{"formula": "tetragonal AgLiSO4", "sg": "I-4, No. 82", "xc": "TM", "remark": "doubtful", "hole eff. mass (directional harmonic avg.) [m₀]": 8.002}